monoclinic HfO2, osmium dopant on a hafnium site (Os_Hf), charge -3, spin 1/2, about C1 symmetry, nucleus: O with 1 Os at 1.97 Å and 2 Hf at 1.98 to 2.10 Å, 1.97 Å from the atom with the most spin by HSE06 (remark: this charge is never the stable one) → isotropic ¹⁷O HFCC -3.02 MHz, ¹⁷O anisotropic HFCC A_aniso (A∥ = A_iso + 2A_aniso) -10.3 MHz, ¹⁷O quadrupolar coupling constant CQ -2.29 MHz, EFG asymmetry (Vxx − Vyy)/Vzz 0.48, atomic spin population (Voronoi partitioning) 0.071 electrons, s-orbital spin population in the atom's PAW sphere 0.001 electrons